trigonal ThAg2As2 (P-3m1, no. 164) by r²SCAN → r2SCAN high-frequency relative permittivity 15.36
monoclinic Li2TiSnS4 (Cm, no. 8) by r²SCAN → net magnetization 0.00 μB per atom